Compound & Space group & Case & Method & Remark & Result \\
\hline
clean RuAl(110) & - & C atom (bonded to 3 H and N; one of 2 alike) of intact adsorbed SiMe3(NMe2), at a coverage of 1.00/nm² & r2SCAN ΔSCF on r2SCAN+rVV10 geometries & not checked against measurements & C 1s BE shift from C attached to 3 H and one N in TMSDMA vapor, after addition of the adsorbate-free substrate's work function -0.72 eV; initial-state contribution to ΔE$_{B}$(C 1s), referred to the vacuum level by adding the adsorbate-free slab's work function, relative to the C site with one N and 3 H neighbors in (CH3)3SiN(CH3)2(g) 1.46 eV; core-hole screening contribution to the C 1s BE shift with respect to C bonded to 3 H and one N in the free Me3SiNMe2 molecule, with the pre-adsorption work function added -2.18 eV \\
glassy InGaZnO$_{4}$ & - & O atom (bonded to 2 In and 1 Ga; 3.04 Å from the defect) at an O vacancy (charge 0; the missing O was bonded to 2 Ga and 1 Zn; nearest metals Ga at 1.4 Å, Ga at 1.5 Å, Zn at 2.8 Å, In at 2.9 Å and In at 3.4 Å) & DFT-r2SCAN & such values missed their lab check; a learned potential made the glass; includes a lasting rearrangement of the glass & nuclear quadrupole coupling constant C_Q of ¹⁷O -5.06 MHz; quadrupolar asymmetry parameter η$_{Q}$ 0.66 \\
bare TiN(100) & - & tricarbonyl(2,3-dimethylbutadiene)ruthenium adsorbed on a full inhibitor layer of bis(dimethylamino)dimethylsilane (bound by SiMe2(NMe2)2 → SiC4H12N* + C2H6N*; 1.1 per nm²), less one molecule per cell,, 1.78 nm² cell & transition-state theory on rev-vdW-DF2//r2SCAN+rVV10 & not checked against measurements; with estimated vibrations & Arrhenius activation energy for molecular desorption (250 °C) 1.19 eV; log10[k$_{des}$,mol (s⁻¹)] at 150 °C 6.2; log10[k$_{des}$,mol (s⁻¹)] at 250 °C 8.9; log10[k$_{des}$,mol (s⁻¹)] at 350 °C 10.7 \\
gaseous MoO2ClI & - & name: chloroiododioxomolybdenum & B2GP-PLYP-D3(BJ)//ωB97X-D3(BJ) & not checked against measurements; probably a little low, as the bonds to iodine come out too short & vertical electron affinity (VEA) 1.80 eV; anion vertical detachment energy 2.70 eV \\
HfZrO4 & P21 & Bi on Zr's site, an ordered alloy & G₀W₀@r2SCAN + r2SCAN relaxation energies & spin-orbit coupling matters here, and is left out; the host's gap may be too narrow; not converged with the cell's size; not checked against measurements & (1+/1-) thermodynamic transition level above the valence band edge 1.86 eV \\
amorphous-state AlOF & - & reaction Al(CH3)2* + F* + Al(CH3)3(g) → Al(CH3)3* + AlF(CH3)2(g) at a top Al atom (originally bonded to 4 F and 2 O), rebuilt surface, 1.39 nm² simulation cell & r2SCAN+rVV10 & not checked against measurements; a state may be metastable; one site of one small amorphous model & ΔE$_{rxn}$ for the ligand-uptake step 1.88 eV \\
interstitial metal atom, Ni, in organosilicate low-k dielectric (SiCOH) with [CH3]/[Si] = 2/3 & - & q = +1 e, averaged over the simulation cells & PBEsol on r2SCAN geometries & not checked against measurements; the glass is a bond-switching model & overall barrier to travel 10 Å from the most stable position 1.02 eV \\
NH$_{2}$/fluorinated m-HfO$_{2}$($\bar{1}$11) (18.3 F nm⁻²) & - & intact molecule, surface coverage 0.76 nm^-2 & r2SCAN+rVV10 & the surface is metastable, as it has a lower form; a bond of the surface opens & d$_{min}$(N_ads-Hf_surf) 2.35 angstrom; maximum adsorption-induced N–H bond length change -0.006 angstrom \\
gas-phase reaction [BH2Me]2 → 2 BH2Me & - & - & CCSD(T)//PBE0-D3(BJ) & not checked against measurements & dissociation enthalpy at 298 K 132.4 kJ mol⁻¹ \\
solid Hf2(C6H15NSi)2(NMe2)4 (C6H15NSi has SMILES CC(C)(C)[Si](C)(C)[N-2]) & - & molecular crystal in the P21/c structure, primitive cell of 2 formula units & rev-vdW-DF2 & - & average Hf–N bond length 2.049 angstrom; mean bridged Hf-Hf distance 3.049 Å; smallest intermolecular H–H separation 2.21 angstrom; shortest intermolecular carbon–hydrogen contact distance 2.87 angstrom; smallest intermolecular C–C separation 3.63 angstrom \\
C vacancy near the interface of SiO2 on 4H-SiC(11-20) & - & in 4H-SiC, 3.8 Å from interface 2, site coordinated by 4 Si & DFT-HSE06 & one site in one model; this method missed its lab check & isotropic hyperfine coupling constant A$_{iso}$ of the 29Si nucleus with the most spin density, charge state +1 -162.0 MHz \\
wurtzite Al$_{0.75}$Sc$_{0.25}$N doped with 8.33% B on the cation sites & - & film orientation (0001), biaxial strain +2%, one Al$_{32}$Sc$_{12}$B$_{4}$N$_{48}$ SQS, switching path: uniform, via layered hexagonal & DFT-PBEsol & the same calculation in r2SCAN+rVV10 missed its lab check; real films switch at far lower fields & intrinsic E$_{c}$ from the steepest slope of the path (forward) 12.7 MV/cm; E$_{c}$,int from the path's maximum slope, backward direction 14.7 MV/cm \\
SrHgSn & P6$_{3}$mc, hexagonal & r²SCAN geometry & LAK & its Fermi surface is small, so slight doping could change this greatly & resistivity–mean free path product for transport along a, constant-λ approximation 160 ×10⁻¹⁶ Ω m²; (ρ₀λ)_c, constant mean free path 243 ×10⁻¹⁶ Ω m²; product of bulk resistivity and electron mean free path ρ$_{0λ}$ (constant λ, conductivity averaged over directions) 181 ×10⁻¹⁶ Ω m² \\
β-silicon nitride & P6$_{3}$/m, hexagonal & C$_{\mathrm{Si}}$–O$_{\mathrm{N}}$, lowest-energy configuration for each charge state & DFT-HSE06 & not checked against measurements & algebraically smallest eigenvalue of P$_{ij}$, the elastic dipole tensor, in the +1 charge state with E$_{F}$ at the valence-band edge (positive if the crystal expands) -20.7 eV; middle eigenvalue of the elastic dipole tensor, charge state +1, E$_{F}$ at the valence band maximum (positive for lattice expansion) -12.4 eV; largest principal value of the elastic dipole tensor in charge state +1 with the Fermi level at the VBM (positive for lattice expansion) 2.6 eV \\
hydrogen-terminated Si(001)-2×1 surface & - & reaction GaCH3(g) + H* → GaH(CH3)* (insertion in a surface bond) at a surface Ge atom next to Si, simulation cell of area 2.36 nm² & r2SCAN+rVV10 & not checked against measurements & forward barrier from the adsorbed state 0.77 eV; E$_{TS}$ relative to the separated reactants 0.09 eV; reverse barrier 1.57 eV \\
the transition state of the gas-phase silylation SiH2I2 + Si2H6 → SiH3SiH2I + SiH3I & - & singlet path & ωB97X-D3(BJ) & - & breaking Si–I bond length 2.75 angstrom; Mayer bond order of the scissile silicon–iodine bond 0.61; breaking Si–Si bond length 2.50 angstrom; Mayer bond order of the breaking Si-Si bond 0.51; forming Si–Si bond length 2.52 angstrom; Si-Si Mayer bond order (forming bond) 0.54 \\
gaseous LaMe2(OH) & - & name: hydroxodimethyllanthanum & B2GP-PLYP-D3(BJ)//ωB97X-D3(BJ) & not checked against measurements & vertical IP 7.89 eV; adiabatic ionization energy 7.07 eV; vertical electron affinity (VEA) 0.54 eV; EA (adiabatic) 0.61 eV; anion vertical detachment energy 0.66 eV \\
α-cristobalite SiO2(101) with 4.9 single silanols per nm² & - & reaction O-H* + MoOCl4 → O-MoCl4(OH)*, 1.63 nm² cell, gas at 10 Pa & transition-state theory on r2SCAN+rVV10 & this method missed its lab check on sticking probabilities; a higher saddle may lie on the way; with estimated vibrations & log10 of the frequency factor for reaction of the adsorbed molecule in s⁻¹ at 250 °C 12.9; log10[k(250 °C)/s⁻¹] for the adsorbed precursor state reacting 7.9 \\
gas-phase oxidative addition CoCp(CO) + CH3CH2I → Co(C2H5)CpI(CO) & - & - & ωB97M-V//ωB97X-D3(BJ) & this method missed its lab check on activation energies; backside and radical paths weren't searched & H(TS) − H(separated reactants) at 298 K on the triplet (S = 1) surface 55.7 kJ mol⁻¹ \\
GaN, layered hexagonal, buckling suppressed by constraint, cation-site dopants Zn (8.33%) and Zr (8.33%) & - & fully relaxed Ga$_{40}$Zn$_{4}$Zr$_{4}$N$_{48}$ supercell, one special quasi-random structure & r2SCAN+rVV10 & - & effective coordination number (ECN) of Ga 3.6; mean bond length at Ga sites 1.947 angstrom; effective coordination number (ECN) of Zn 3.4; mean bond length at Zn sites 2.015 angstrom; effective coordination number (ECN) of Zr 4.3; mean bond length at Zr sites 2.085 angstrom \\
decomposition of adsorbed CHNH to adsorbed HCN and adsorbed H on the silicon-terminated (10$\bar{1}$1) face of hexagonal MoSi$_{2}$ & - & - & harmonic transition-state theory on r2SCAN+rVV10//rev-vdW-DF2 & the same calculation in rev-vdW-DF2 missed its lab check on barriers & base-10 logarithm of the forward reaction rate constant in s⁻¹ at 200 °C 1.3; base-10 logarithm of the forward reaction rate constant in s⁻¹ at 300 °C 3.4; base-10 logarithm of the forward reaction rate constant in s⁻¹ at 400 °C 4.9; log10 of the site-normalized backward rate constant in s⁻¹ at unit coverages, 300 °C 1.9 \\
Al substituting for Ni at the coincidence interface of NiAl(110) with Si-terminated 3C-SiC(111) & - & substituting for Ni 0.4 Å from the interface plane, one antisite atom per 1.16 nm², matched at 10:14 surface cells, rotated by 10.9°, SiC strained by 1.4% and -0.6% & DFT-r2SCAN & not checked against measurements; an idealized interface, with no sites tried inside the SiC & bulk-to-segregation-site energy difference for the solute, substitutional in bulk NiAl as reference (negative = exothermic segregation) -0.51 eV \\
gas-phase reaction Hf(CH3)2Cp2 + Si(OH)(NH2)3 → Hf(OSi(NH2)3)(CH3)2Cp + CpH & - & second reactant: a molecular model of a silanol on nitride; surface modeled: silicon nitride & r2SCAN-D4//ωB97X-D3(BJ) & not checked against measurements; part of the path wasn't followed, so the barrier may be higher & ΔH‡ (298 K, singlet path, vs. separated reactants) 45.5 kJ mol⁻¹ \\
Si DB backed by three C atoms near the 4H-SiC(0001)/Al$_{2}$O$_{3}$ interface & - & 0.8 Å into the 4H-SiC from interface 1, the Si face, (0001), of 4H-SiC against Al2O3, total charge 0, reaction: Si• + H2O → Si-OH + H & DFT-HSE06 & one path at one site in one model; an end point may not be fully relaxed; more than one step, with one saddle converged; not checked against measurements & energy of the transition state with respect to the neutral dangling bond plus free H$_{2}$O 0.35 eV \\
bare NiSi(010), in the setting Pnma, whose b is the shortest axis & - & HfCl4 adsorbed on a full inhibitor layer of (dimethylamino)trimethylsilane (bound by SiMe3(NMe2) → SiC5H14N* + ½ H2; 0.9 per nm²), 1.13 nm² cell & transition-state theory on r2SCAN+rVV10 & not checked against measurements; the slab has a lower form; with estimated vibrations & Arrhenius activation energy for molecular desorption (250 °C) 1.69 eV; log₁₀ of the Arrhenius prefactor for desorption of the intact molecule, in s⁻¹, at 250 °C 18.0; log10[k$_{des}$,mol (s⁻¹)] at 150 °C -2.1; log10[k$_{des}$,mol (s⁻¹)] at 250 °C 1.7; log10[k$_{des}$,mol (s⁻¹)] at 350 °C 4.3 \\
In-Ga-Zn oxide (amorphous, 4:2:3 metal atomic ratio) & - & H atom (of a hydroxyl; nearest O at 0.971 and 2.35 Å; its O has In at 2.30 Å (which has 6 O), In at 2.33 Å (5 O), In at 2.33 Å (5 O)) at interstitial H (charge -1; as a hydroxyl; nearest metals Zn at 2.5 Å, In at 2.7 Å, In at 2.7 Å, In at 2.9 Å and Ga at 3.1 Å) & LAK on r2SCAN geometries & such values missed their lab check, which had only other elements; a learned potential made the glass; it may ionize in a larger cell; metals trap two of the electrons, and in HSE06 such forms are almost never as stable as charge +1 & NQCC C_Q for ²H 0.286 MHz; quadrupolar asymmetry parameter η$_{Q}$ 0.01 \\
N occupying the oxygen site in amorphous 1:4:1 In-Ga-Zn oxide & - & O position with first-shell Ga at 1.81, 1.93, 1.94 Å in the undefected host, E$_{F}$ at the CB minimum, (1/2)N$_{2}$ and (1/2)O$_{2}$ as energy references & HISS & a learned potential made the glass; not checked against measurements, and a related check on crystals missed; one site in one model; includes a lasting rearrangement of the glass & ΔE$_{f}$ (charge -1) 2.53 eV \\
GaN, layered hexagonal, buckling suppressed by constraint, cation-site dopants Mg (4.17%) and Si (4.17%) & - & fully relaxed Ga$_{44}$Mg$_{2}$Si$_{2}$N$_{48}$ supercell, one special quasi-random structure & r2SCAN+rVV10 & - & average volume per cation 21.99 Å^3; ratio of the c to the a lattice parameter 1.410 \\
Mo3Si & Pm-3n & antisite disorder, long-range order parameter 0.50, where 1 is ordered and 0 random & DFT-PBEsol & - & typical spacing from one silicon atom to the closest other silicon atom 2.70 angstrom; typical separation of Si from its nearest Mo neighbour 2.64 angstrom; typical spacing from one molybdenum atom to the closest other molybdenum atom 2.45 angstrom \\
Sc-substituted wurtzite AlN (16.7% of all cation sites) with substitution limited to every second c-plane cation layer & - & Al$_{40}$Sc$_{8}$N$_{48}$ cell at zero stress, most favorable ferroelectric switching path found without constraints in 48 formula units & r2SCAN+rVV10 & not checked against measurements & barrier height for polarization switching 81.3 meV per formula unit \\
reaction Rh(CO)* → Rh* + CO* on Rh(111) precovered with 9.9 AlCl per nm² & - & A = 1.01 nm² & harmonic transition-state theory on r2SCAN+rVV10//rev-vdW-DF2 & the same calculation in rev-vdW-DF2 missed its lab check on clean surfaces' barriers; the layer rearranges into a higher form than its reference, and a lower one may exist; an adsorbed state may be short-lived; the slab's lower magnetic state isn't used & log10 of the site-normalized backward rate constant in s⁻¹ at unit coverages, 300 °C 6.3 \\
anatase TiO$_{2}$ supercell of 8 formula units with 4 In and 4 Sb substituting for Ti & - & energetically most favorable arrangement found, stress-free cell (I$\bar{4}$m2), referred to ideal anatase axes with a ≤ b, mechanically clamped single-domain response at 0 K & DFT (LDA) & the same calculation in r2SCAN+rVV10 missed its lab check & large-signal permittivity along b over ±1 MV/cm 10.6; field-induced polarization along b at 1 MV/cm 0.85 μC/cm2; energy storage density at 1 MV/cm along b 0.43 J/cm³ \\